First-principles data

Cl⁺ fragment ion production via e⁻ + SeOCl$_{2}$ → SeOCl + Cl⁺ + 2e⁻ in the gas phase; PBE0-D3(BJ)//ωB97X-D3(BJ) (remark: not checked against measurements); 0 K thermochemical limit for the reaction 15.19 eV
amorphous In-Ga oxide (In:Ga = 1:5), O atom (bonded to 3 Ga; 2.88 Å from the defect) at interstitial H (charge +1; as a hydroxyl; nearest metals Ga at 2.4 Å, Ga at 2.5 Å, In at 2.7 Å, Ga at 2.8 Å and Ga at 3.0 Å); LAK on r2SCAN geometries (remark: such values missed their lab check; a learned potential made the glass); nuclear quadrupole coupling constant C_Q of ¹⁷O 6.78 MHz
zincblende Ge$_{0.5}$Si$_{0.5}$ [F$\bar{4}$3m, no. 216], substitutional Fe on the Ge site (Fe$_\text{Ge}$), ordered model, charge -1, 1 unpaired electron, no free-carrier scattering, 1e20 defects/cm³; HSE06 (partly with r2SCAN force constants) + T-matrix and Boltzmann transport (remark: the same calculation in r2SCAN missed its lab check on dopants that give free carriers; leaves out scattering by the defect's spin or reorientation; rough, as its electronic state depends on the k-points; the real, disordered material conducts heat much less well); average inverse relaxation time for phonon-defect scattering at 0.5 THz (mass term only) 0.00050 ns⁻¹; average inverse relaxation time for phonon-defect scattering at 1 THz (mass term only) 0.0085 ns⁻¹; average inverse relaxation time for phonon-defect scattering at 1.5 THz (mass term only) 0.048 ns⁻¹; average inverse relaxation time for phonon-defect scattering at 2 THz (mass term only) 0.19 ns⁻¹; average inverse relaxation time for phonon-defect scattering at 3 THz (mass term only) 2.6 ns⁻¹; average inverse relaxation time for phonon-defect scattering at 4 THz (mass term only) 6.7 ns⁻¹
clean Mo(110), C atom (in C6H6N; bonded to H and 2 C, and to Mo of the surface; C-C 1.43 to 1.46 Å, C-surface Mo 2.25 Å; one of 2 alike) of the adsorbed product of the step aniline → NHPh* + H* (aniline dissociates at a bond to H), coverage 0.89 per nm²; r2SCAN ΔSCF on r2SCAN+rVV10 geometries (remark: not checked against measurements; the product may have lower forms); work-function-corrected C 1s binding-energy shift (φ of the adsorbate-free surface added) relative to C bonded to H and 2 C in the free aniline molecule, with bonds of 1.39 and 1.40 Å to heavy atoms -1.29 eV; initial-state part of the C 1s shift (relative to C bonded to H and 2 C in gaseous aniline, 1.39 and 1.40 Å from its heavy neighbours, after adding the adsorbate-free surface's work function) 1.47 eV; final-state (screening) part of the C 1s shift (relative to C bonded to H and 2 C in gaseous aniline, 1.39 and 1.40 Å from its heavy neighbours, after adding the adsorbate-free surface's work function) -2.76 eV
*SiH$_{3}$CH$_{3}$ → *SiH$_{2}$CH$_{3}$ + *H on t-WSi$_{2}$(112) (tetragonal phase, Si-terminated); RPBE//rev-vdW-DF2; E$_{TS}$ − E(gas-phase reactant) 0.62 eV
tin incorporated at one Si lattice site 0.5 Å beneath the Si-terminated (112) surface of MoSi$_{2}$ (tetragonal); r2SCAN+rVV10 on rescaled rev-vdW-DF2 geometries (remark: the same calculation in rev-vdW-DF2 missed its lab check on pure metals); E$_{sub}$ (Sn replacing Si, solid α-Sn and solid Si references) 0.19 eV; E$_{segr}$ from a like site at 4.4 Å depth to this site (negative if exothermic) -1.70 eV
the aqueous reaction HF + Si(OSiH3)3(OP(O)(OH)2) → SiF(OSiH3)2(OP(O)(OH)2) + SiH3(OH), undissociated molecules at 1 mol/L in pure water, no explicit solvent; ωB97M-V/C-PCM//B3LYP-D4 (remark: checked against only a few measurements); Gibbs free energy change for the reaction at 25 °C -20.6 kJ mol⁻¹
a-HfO$_{2}$ (F coverage: 6.7 nm⁻²), reaction F* + SiMe3(NMe2) → NMe2* + SiMe3F (SiMe3(NMe2) = (dimethylamino)trimethylsilane), 1.19 nm² cell; ωB97M-V//r2SCAN+rVV10 (remark: r2SCAN+rVV10 missed its lab check on barriers; one patch of a glass that a learned potential made; the slab has a lower form); activation energy from the adsorbed state 1.69 eV; E$_{TS}$ relative to the separated reactants 0.02 eV
amorphous In-Ga-Zn oxide (In:Ga:Zn = 5:1:3), O atom (bonded to 1 In and 2 Ga; 1.65 Å from the defect) at interstitial H (charge -1; as a hydroxyl; nearest metals Ga at 2.4 Å, In at 2.4 Å, In at 2.7 Å, Ga at 2.9 Å and In at 2.9 Å); DFT-r2SCAN (remark: not checked against measurements; a learned potential made the glass; the structure isn't a minimum in HSE06; metals trap two of the electrons, and in HSE06 such forms are almost never as stable as charge +1; includes a lasting rearrangement of the glass; without the cell's charged background, about 0.2 eV higher per unit of positive charge; with the core hole its sign may differ); O 1s binding energy shift in the initial-state approximation, relative to the O mean in the pristine film 0.84 eV; ΔE$_{B}$(O 1s, initial state) with respect to the same site in the defect-free cell 0.26 eV
beta-trisilicon tetranitride [P6$_{3}$/m, no. 176], substitutional Se on the N site (Se$_\text{N}$), charge -3, on the N site with 3 Si at 1.73 to 1.74 Å, atom: N with 3 Si at 1.69 to 2.00 Å, 2.9 Å from the defect; PBEsol ΔSCF on r2SCAN geometries (remark: such values missed their lab check); N 1s BE shift referenced to the same crystallographic site in the pristine host -2.46 eV; N 1s BE shift referenced to the mean over N sites in the pristine host -2.37 eV
amorphous In$_{2}$O$_{3}$, O atom (neighbours In at 2.09 Å (which has 5 O), In at 2.18 Å (5 O), In at 2.29 Å (5 O), In at 2.45 Å (7 O); 2.47 Å from the defect) at an O vacancy holding one H (charge +1; as H on metal; the missing O was bonded to 3 In; nearest metals In at 1.6 Å, In at 2.2 Å, In at 2.4 Å, In at 3.1 Å and In at 3.8 Å); r2SCAN ΔSCF (remark: not checked against measurements; a learned potential made the glass; includes a lasting rearrangement of the glass; without the cell's charged background, about 0.2 eV higher per unit of positive charge); XPS chemical shift ΔE$_{b}$ of the O 1s level relative to its mean in the defect-free film 0.03 eV
indium gallium zinc oxide (InGaZnO$_{4}$) [P2/m, no. 10], N–Si defect pair (N$_\text{O}$–Si$_\text{Ga}$), Ga and Zn ordered in rows, charge +1, C1 symmetry, local vibrational mode: the 2nd highest of 4, shared by the defect's N and Si; DFT-r2SCAN (remark: its lab check passed, but had no case like this); ω$_{harm}$ 840 cm^-1; harmonic LVM frequency ω with ³⁰Si instead of ²⁸Si as the defect Si atom 829 cm^-1; harmonic wavenumber after ¹⁴N → ¹⁵N isotopic substitution at the defect N atom 833 cm^-1; harmonic wavenumber after ¹⁶O → ¹⁸O isotopic substitution of one oxygen atom 1.67 Å from the defect's silicon 830 cm^-1